First-principles data

We ran LAK on Sn8AuNi (C222, No. 21) ((001) biaxial strain, ε = -1%) and found that its theoretical band gap is 0.00 eV.